First-principles data

Task: estimate the r2SCAN molecular dynamics result for the recoil ejection of HfCl4 from the surface of Cl-modified a-HfO2 (O → 2 Cl, 2.5 per nm²), initially bare (HfCl4 with its shared ligands kicked outward normal to the surface, its Hf bonded to 2 surface O atoms and its Cl atoms making 4 bonds to surface Hf, Hf 2.38 Å under the uppermost atom, 1.19 nm², 0 K) (remark: not checked against measurements; may be off, as the trajectory didn't conserve energy well; a learned potential made the glass; the threshold for a recoil of one of its atoms alone could be quite different).
Answer: threshold recoil energy 12.3 eV and ratio of the threshold recoil energy to the frozen-atom removal energy 0.87

Q: What does r2SCAN molecular dynamics give for the recoil ejection of Cl from the surface of initially bare cubic TaN(100), then modified (added Cl: 1.3 per nm²) (T = 0 K, cell area A = 0.77 nm², outward recoil ⊥ surface, outermost Cl bound to 1 surface Ta) (remark: not checked against measurements; the fragment may still share charge with the slab where its flight was stopped)?
A: The threshold recoil energy is 4.53 eV and the ratio of the threshold recoil energy to the frozen-atom removal energy is 0.97.

Q: What does r2SCAN molecular dynamics give for the recoil ejection of OH from the surface of hydroxylated (001) surface of monoclinic ZrO2 with 7.5 bridging OH per nm² (center-of-mass impulse on OH along the outward normal, with its O atom 0.48 Å below the highest atom and 2 O-Zr bonds to the substrate, cell area 1.07 nm², T = 0 K) (remark: not checked against measurements; the threshold for a recoil of one of its atoms alone could be quite different)?
A: The threshold recoil energy is 7.15 eV and the ratio of the threshold recoil energy to the frozen-atom removal energy is 1.23.

Task: estimate the r2SCAN molecular dynamics result for the recoil ejection of MoO from the surface of monolayer of MoS2, then modified (S replaced by O: 8.6 per nm²) (kick along the outward normal to the group MoO as a whole with ligands that it shared with its neighbours, which has 3 Mo-S, 2 Mo-O and 2 O-Mo bonds to the surface and whose Mo lies 1.63 Å below the highest atom, 1.40 nm² cell at 0 K) (remark: not checked against measurements; it probably has to squeeze past another atom; the threshold for a recoil of one of its atoms alone could be quite different).
Answer: threshold recoil energy 17.8 eV and ratio of the threshold recoil energy to the frozen-atom removal energy 1.24

Task: estimate the r2SCAN molecular dynamics result for the recoil ejection of O from the surface of bare bixbyite Y2O3(111) (1.94 nm² slab at 0 K, O launched along the outward normal from 1.36 Å below the top atom, 4 bonds to substrate Y) (remark: not checked against measurements).
Answer: threshold recoil energy 10.7 eV and ratio of the threshold recoil energy to the frozen-atom removal energy 1.12

Q: What does r2SCAN molecular dynamics give for the recoil ejection of AlCl from the surface of initially clean Al(110) surface with Cl at a coverage of 1.1 × 10¹⁴ cm⁻² (kick along the outward normal to the group fragment of 1 Al and 1 Cl as a whole, which has 7 Al-Al bonds to the surface and whose Al lies 2.15 Å below the highest atom, 0.90 nm² cell at 0 K) (remark: this method missed its lab check on differences between elements' cohesive energies; the threshold for a recoil of one of its atoms alone could be quite different)?
A: The threshold recoil energy is 2.65 eV and the ratio of the threshold recoil energy to the frozen-atom removal energy is 1.10.

Task: estimate the r2SCAN molecular dynamics result for the recoil ejection of H from the surface of Si(110) with an on-top H monolayer (one per top Si) plus an additional 0.8 HCl per nm² (T = 0 K, cell area A = 1.25 nm², outward recoil ⊥ surface, outermost H bound to 1 surface Si) (remark: this method missed its lab check on differences between elements' cohesive energies).
Answer: threshold recoil energy 3.77 eV and ratio of the threshold recoil energy to the frozen-atom removal energy 1.03

Task: estimate the r2SCAN molecular dynamics result for the recoil ejection of Ti from the surface of pristine TiN(100) after an uptake of 22.4 O atoms nm⁻² (0.71 nm² slab at 0 K, Ti launched along the outward normal from 2.15 Å below the top atom, 5 bonds to substrate O) (remark: not checked against measurements; the free atom's calculated spin isn't the real one's).
Answer: threshold recoil energy 14.3 eV and ratio of the threshold recoil energy to the frozen-atom removal energy 0.99

Task: estimate the r2SCAN molecular dynamics result for the recoil ejection of SiH from the surface of 2×1 reconstructed Si0.5Ge0.5(100) surface, each dimer atom bearing one H, with O added at a density of 3.3 per square nanometre (SiH kicked collectively along the outward normal, 1 Si–Ge + 2 Si–O bonds to the surface, Si depth 1.36 Å below the top atom, cell area 1.22 nm², 0 K) (remark: not checked against measurements).
Answer: threshold recoil energy 15.2 eV and ratio of the threshold recoil energy to the frozen-atom removal energy 1.39

Q: What does r2SCAN molecular dynamics give for the recoil ejection of N from the surface of AlN(10-10) terminated by one OH per surface Al atom and one H per surface N atom (0.93 nm² slab at 0 K, N launched along the outward normal from 3.08 Å below the top atom, 4 bonds to substrate Al) (remark: not checked against measurements; it probably has to squeeze past another atom)?
A: The threshold recoil energy is 18.9 eV and the ratio of the threshold recoil energy to the frozen-atom removal energy is 1.60.